Computed values

* Ta_6 cluster on a 1T-HfS2 monolayer, not reacted with the substrate: rev-vdW-DF2 (remark: the same calculation in r2SCAN+rVV10 missed its lab check; rests on an intact structure that is metastable against reacting with the surface) energy of the heaped or upright form less the flat-lying form -1.89 eV
* F-43m SiGe containing 8.7×10²⁰ cm⁻³ of In_Ge defects (3.7% of Ge sites), periodically doped ordered alloy, neutral impurities, r2SCAN cell parameters from before doping, excluding SOC: LAK on r2SCAN geometries (remark: not checked against measurements) band velocity at E_F normalised to the undoped value after correction for band folding by the dopant array 0.97, spectral weight of the band crossing E_F after unfolding 76 %, In band character at E_F 10 %, projected weight of the undoped band on the atom to be replaced, at the Fermi surface 2.2 %
* SiC in P63mc, N on C's site at the triple Shockley stacking fault (5,3) on (0001), 4H polytype, Zhdanov numbers counted towards the Si face, charge +1: HSE06 on r2SCAN geometries (VASP) (remark: not checked against measurements; uncertain by about 0.01 eV from the potential step across the fault) segregation energy (on the site nearest the fault plane, negative if bound, from the bulk's hexagonal site, from the side of the polar fault on which the guest's energy is lower) 0.242 eV, segregation energy (on the lowest site near the fault, negative if bound, from the bulk's hexagonal site, from the side of the polar fault on which the guest's energy is lower) 0.090 eV
* gas-phase negative ion formation via e⁻ + GeF3I → GeF3 + I⁻: B2GP-PLYP-D3(BJ)//ωB97X-D3(BJ) (remark: not checked against measurements) thermodynamic threshold (T = 0 K) -0.15 eV
* wurtzite AlN doped with 8.33% Y on the cation sites, (0001) film, -3% epitaxial strain, one Al44Y4N48 SQS supercell: r2SCAN (remark: not checked against measurements) static relative permittivity ε_r normal to c at constant strain 8.14, static dielectric constant along c at fixed strain 9.65
* a-InZnO (In:Zn = 1:5), Zn atom (bonded to 4 O; 2.70 Å from the defect) at interstitial H (charge +1; as a hydroxyl; nearest metals Zn at 2.5 Å, Zn at 2.5 Å, Zn at 2.5 Å, Zn at 2.6 Å and Zn at 2.7 Å): r2SCAN (remark: not checked against measurements; a learned potential made the glass; without the cell's charged background, about 0.2 eV higher per unit of positive charge; with the core hole its sign may differ) initial-state Zn 1s core-level shift (CLS) from the mean Zn binding energy in the defect-free film 0.59 eV, initial-state Zn 1s core-level binding energy shift relative to the same atom in the defect-free structure 0.16 eV
* tetragonal SnSrP in P4/nmm, relaxed using the r2SCAN functional: LAK + Boltzmann transport with a constant relaxation time (remark: the same calculation in r2SCAN missed its lab check on Hall coefficients for a constant mean free path; without dispersion, so weakly bound layers or chains may lie too far apart; so anisotropic that a polycrystal's value can lie far from the mean) initial slope dρ_H/dB of the ordinary Hall resistivity for B ∥ a at 295 K (negative if electron-like) -5.37 ×10⁻¹⁰ m³/C, ordinary weak-field Hall coefficient at 295 K with the field along the c axis (negative for electron-like carriers) -2.64 ×10⁻¹⁰ m³/C, directionally averaged low-field Hall coefficient R_0 at T = 295 K -4.46 ×10⁻¹⁰ m³/C
* bare RuAl (110) substrate, surface Al atom (bonded to 6 Ru and 4 Al, and to O of the adsorbate; 0.2 Å below the adsorbate-free surface's top heavy atom) beside intact adsorbed WOCl4, at a coverage of 1.00/nm²: PBEsol ΔSCF on r2SCAN+rVV10 geometries (remark: its lab check passed, but had no case like this; its calibration, in a metal, may not carry over; at best metastable, as a reacted form is lower) Al 2p3/2 binding energy (referenced to the Fermi level, calibrated to one measured line) 72.08 eV
* t-HfO2:Be (P42/nmc) with 3.12% Be on the cation sublattice and 1.56% charge-compensating V_O on the O sublattice, epitaxial constraint: polar phase (001), biaxial strain -2%, orientation of lowest energy for this phase, 1 SQS, Hf31BeO63: r2SCAN+rVV10 (remark: the tetragonal cell is distorted, and is tetragonal only on average) mean q_B(Be) 1.77 e, mean q_B(Hf) 2.73 e, mean q_B(O) -1.37 e
* the gas-phase reaction AlFCl2 → AlCl2 + F: a collision-limit estimate on ωB97M(2)//PBE0-D3(BJ) (remark: not checked against measurements) log₁₀ of the upper-bound high-pressure-limit rate coefficient in s⁻¹ at 200 °C -52.9, log₁₀ of the upper-bound high-pressure-limit rate coefficient in s⁻¹ at 300 °C -40.7, log₁₀ of the upper-bound high-pressure-limit rate coefficient in s⁻¹ at 400 °C -32.1
* dissociation step *CHC → *CH + *C on the (110) facet of RhAl terminated by both Al and Rh: optB88-vdW//rev-vdW-DF2 (remark: the same calculation in rev-vdW-DF2 missed its lab check) activation energy (E_a) relative to the adsorbed reactant state 2.20 eV
* disordered RuO2 layer on Ru(0001), with 3.8 OH per nm² (a model of ruthenium's native oxide), reaction Ru(tmm)(CO)3 → Ru(tmm)(CO)2* + CO (Ru(tmm)(CO)3 = tricarbonyl(trimethylenemethane)ruthenium) at a full inhibitor layer of aniline (bound by aniline + OH* → C6H6N* + H2O; 3.8 per nm²), 1.57 nm² cell: rev-vdW-DF2//r2SCAN+rVV10 (remark: not checked against measurements; from a constrained structure, not a true saddle; its electronic state is in doubt; one patch of a glass that a learned potential made) transition-state energy relative to the separated reactants 3.87 eV, surface reaction barrier starting from the adsorbed state 4.27 eV, TS energy on the inhibited surface relative to that on the uninhibited surface, each at its best site 3.28 eV
* amorphous 4:1:1 indium-gallium-zinc oxide, Ga atom (with a share of the trapped electrons; neighbours O at 1.88, 1.88 and 1.90 Å; nearest metal In at 2.77 Å; 1.32 Å from the defect) at an O vacancy (charge 0; the missing O was bonded to 2 In, 1 Ga and 1 Zn; nearest metals Ga at 1.3 Å, In at 2.0 Å, In at 2.4 Å, Zn at 2.5 Å and In at 3.5 Å): LAK on r2SCAN geometries (remark: such values missed their lab check; a learned potential made the glass) nuclear quadrupole coupling constant C_Q of ⁷¹Ga -11.0 MHz, EFG asymmetry parameter η 0.44
* Ca-doped polar orthorhombic ZrO2 (Pca2₁) with Ca on 3.12% of cation sites and charge-compensating vacancies on 1.56% of O sites, (111) film, -2% biaxial strain, Zr31CaO63 SQS cell, single domain, axis 1 = long axis, axis 3 ∥ P (fluorite reference): r2SCAN+rVV10 (remark: not checked against measurements) piezoelectric coefficient e33 -2.13 C/m2, piezoelectric coefficient e31 -1.00 C/m2, piezoelectric coefficient e32 -2.11 C/m2, piezoelectric coefficient e15 -0.12 C/m2, piezoelectric coefficient e24 0.70 C/m2
* a-SiC:H (42 at.% H, Si40C44H60), reaction Si-H + H2O → Si-OH + H2 of one molecule with one Si-H bond, at one 1.48 Å bond picked as typical, with the attacked Si bonded to H at 1.48, C at 1.92, C at 1.93 and C at 2.03 Å, and the leaving H to 1 Si, at the transition state: r2SCAN+rVV10 (remark: the glass is a bond-switching model) Bader charge on Si at the site of attack 2.66 e, net Bader charge on the departing H -0.52 e, Bader charge on the O atom of the molecule -1.31 e, atoms-in-molecules (AIM) net charge of the transferred hydrogen 0.43 e
* hydroxylated monoclinic HfO2(-111), with 2.3 terminal OH and 2.3 bridging OH per nm², band of the antisymmetric Hf-O stretch of O bonded to three Hf (mixed with the skeletal bend at Hf bonded to Cl and six O; one mode per cell) at the reacting site after the step O-H* + HfCl4 → O-HfCl3* + HCl, 1.3 nm² cell: PBEsol (remark: the product may have lower forms) mean bond length ⟨r⟩ of the stretching bonds 2.021 Å